Simulation summary

| compound | symmetry | functional | result |
|---|---|---|---|
| Ce2Co15Al2 | R-3m | r2SCAN + spin-orbit coupling | magnetic anisotropy constant 0.86 MJ/m³; magnetic anisotropy energy 0.078 meV per magnetic atom; magnetic anisotropy field 2.1 T; magnetic hardness parameter 1.01; bound on the energy product 210 kJ/m³ |
| intermetallic V$_{2}$Fe$_{3}$Zn$_{2}$ | Cmmm, orthorhombic | r2SCAN + spin-orbit coupling | magnetic anisotropy constant 0.27 MJ/m³; magnetic anisotropy energy 0.032 meV per magnetic atom |
| Ba$_{3}$CaOs$_{2}$O$_{9}$ (barium calcium osmium oxide) | P-3m1, trigonal | r2SCAN + spin-orbit coupling | magnetic anisotropy constant 3.16 MJ/m³; magnetic anisotropy energy 2.1 meV per magnetic atom |
| VNi6Cu | P-6m2 | r2SCAN + spin-orbit coupling | magnetic anisotropy constant 0.14 MJ/m³; magnetic anisotropy energy 0.012 meV per magnetic atom |